Calculated properties

[HSE06 (relaxed in HSE06)] interstitial H in amorphous In-Sn-Zn oxide (In:Sn:Zn = 1:1:1) (remark: a learned potential made the glass; not checked against measurements; in r2SCAN it would probably ionise first at some sites; a larger cell would probably lower r2SCAN's barrier at some sites): SD over sites of the lowest one-hop barrier, H moving among the metal atoms, q = -1 = 0.52 eV
[HSE06 (relaxed in HSE06)] fluorine-on-oxygen substitutional defect in amorphous indium-gallium-zinc oxide (In:Ga:Zn molar ratio of 2:2:1) (remark: a learned potential made the glass; not checked against measurements; a lower hop is often missed; one hop doesn't show how mobile it is): standard deviation over sites of the lowest single-hop barrier for F migration, charge +1 = 0.47 eV
[HSE06 (relaxed in HSE06)] oxygen vacancy (V_O) in amorphous indium yttrium oxide with In:Y = 5:1 (remark: a learned potential made the glass; not checked against measurements): standard deviation over sites of the lowest single-hop vacancy migration barrier, charge +2 = 0.40 eV
[HISS] an O vacancy in amorphous In-Sn oxide (In:Sn = 9:1) (remark: a learned potential made the glass; not checked against measurements): standard deviation over sites of the lowest single-hop vacancy migration barrier, charge +2 = 0.31 eV
[hybrid DFT (HSE06)] interstitial H in amorphous Ga-Sn-Zn-O with an Ga:Sn:Zn atomic ratio of 1:2:4 (remark: a learned potential made the glass; not checked against measurements): σ_sites of the minimum single-hop proton hopping barrier to another O, q = +1 = 0.29 eV, SD over sites of the lowest one-hop barrier, H moving among the metal atoms, q = -1 = 0.40 eV
[hybrid DFT (HSE06)] F_i in amorphous InGaZnO₄ with a low mass density of 4.75 g/cm³ (remark: a learned potential made the glass; not checked against measurements; a lower hop is often missed; one hop doesn't show how mobile it is): standard deviation over sites of the lowest single-hop barrier for F migration, charge -1 = 0.44 eV
[HSE06 (relaxed in HSE06)] oxygen vacancy (V_O) in amorphous indium magnesium oxide with In:Mg = 5:1 (remark: a learned potential made the glass; not checked against measurements): standard deviation over sites of the lowest single-hop vacancy migration barrier, charge +2 = 0.29 eV
[HISS] interstitial O in amorphous In-Ga-Zn-O with an In:Ga:Zn atomic ratio of 1:1:4 (remark: a learned potential made the glass; not checked against measurements; it may sooner change its charge at some sites; a lower hop is often missed): standard deviation over sites of the lowest single-hop barrier (charge -2, the spare oxide ion moves on) = 0.29 eV
[DFT (r2SCAN)] an O vacancy holding one H in amorphous In-Ga-Sn-Zn oxide (In:Ga:Sn:Zn = 2:1:1:2) (remark: a learned potential made the glass; not checked against measurements; in r2SCAN it would probably ionise first at some sites): standard deviation over sites of the lowest single-hop barrier, charge +1, from H on metal to a hydroxyl = 0.27 eV
[HISS] O-site Cl in amorphous In-Ga mixed oxide ([In]:[Ga] = 3:1) (remark: a learned potential made the glass; not checked against measurements; a lower hop is often missed; one hop doesn't show how mobile it is): standard deviation over sites of the lowest single-hop barrier for Cl migration, charge +1 = 0.54 eV
[HISS] interstitial H in non-crystalline Sn-Zn oxide of metal ratio Sn:Zn = 2:1 (remark: a learned potential made the glass; not checked against measurements): σ_sites of the minimum single-hop proton hopping barrier to another O, q = +1 = 0.16 eV
[HISS] interstitial O in amorphous In-Ga-Zn-O with an In:Ga:Zn atomic ratio of 4:1:1 (remark: a learned potential made the glass; not checked against measurements; it may sooner change its charge at most sites; a lower hop is often missed): standard deviation over sites of the lowest single-hop barrier (charge -2, the spare oxide ion moves on) = 0.54 eV, standard deviation over sites of the lowest single-hop barrier (charge 0, the O-O bond passes to another pair of O) = 0.19 eV
[hybrid DFT (HSE06)] Cl on O's site in amorphous In-Zn oxide (In:Zn = 1:5) (remark: a learned potential made the glass; not checked against measurements; a lower hop is often missed; one hop doesn't show how mobile it is; the sites that gave a value needn't be typical): standard deviation over sites of the lowest single-hop barrier for Cl migration, charge +1 = 0.79 eV